r²SCAN run on Ni4BaO8 (space group R-3m, no. 166), Br_Ni defect (site 2 of 2), 1 of 8 replaced finished: a-axis lattice constant = 5.762 Å, unit cell dimension c = 19.02 Å, ⟨dNN⟩ (dopant site, 6-fold coordination) = 1.993 Å, relative change in volume per atom = 3.307 %
GGA-PBEsol run on Pd4Cu3Ga2, (10-10) film, about 7 Å thick (on the ordered crystal's own axes) finished: a-axis lattice constant = 4.185 Å, unit cell dimension b = 7.884 Å, average nearest-neighbor distance = 2.490 Å, thickness t measured between outermost atomic centres = 5.801 Å
r²SCAN run on InCu4Au (space group F-43m, no. 216), Pb_In defect, 1 of 4 replaced finished: a-axis lattice constant = 6.992 Å, ⟨dNN⟩ (dopant site, 16-fold coordination) = 2.972 Å, relative change in volume per atom = 1.341 %
r²SCAN run on tantalum disilicide (space group P3112, no. 151), Bi_Ta defect, 1 of 9 replaced finished: a-axis lattice constant = 4.823 Å, unit cell dimension c = 6.717 Å, ⟨dNN⟩ (dopant site, 10-fold coordination) = 2.888 Å, relative change in volume per atom = 4.365 %
r²SCAN run on Cu3SrO4 (space group Pm-3n, no. 223), Ga_Cu defect, 1 of 12 replaced finished: a-axis lattice constant = 5.682 Å, ⟨dNN⟩ (dopant site, 4-fold coordination) = 1.952 Å, relative change in volume per atom = 0.981 %
HSE run on CdAs2 (space group I4122), Bi substituting for As, 6.25% Bi finished: a-axis lattice constant = 8.110 Å, unit cell dimension c = 4.737 Å, ⟨dNN⟩ (dopant site, 4-fold coordination) = 2.826 Å, relative change in volume per atom = 2.024 %
r²SCAN run on TiSi2C3 (space group P3m1) finished: a-axis lattice constant = 3.146 Å, unit cell dimension c = 7.868 Å
r²SCAN run on Ti3Rh2Au (space group P4/mmm), Nb substituting for Ti (next to 8 Rh and 4 Ti), 1 in 12 finished: a-axis lattice constant = 2.925 Å, unit cell dimension c = 10.93 Å, ⟨dNN⟩ (dopant site, 12-fold coordination) = 2.774 Å, relative change in volume per atom = 0.422 %